Computed values

gas-phase reaction H2O + Si(CH3)(OSiH3)3 → CH4 + Si(OH)(OSiH3)3, second reactant: a molecular model of a methyl; surface modeled: a low-k organosilicate by ωB97M-V//ωB97X-D3(BJ) (remark: not checked against measurements) → enthalpy of reaction at 298 K -104.8 kJ/mol, molar Gibbs energy change on reaction at 100 °C and a pressure of 1 bar -108.5 kJ/mol, molar Gibbs energy change on reaction at 200 °C and a pressure of 1 bar -108.8 kJ/mol, molar Gibbs energy change on reaction at 300 °C and a pressure of 1 bar -109.0 kJ/mol, molar Gibbs energy change on reaction at 400 °C and a pressure of 1 bar -109.0 kJ/mol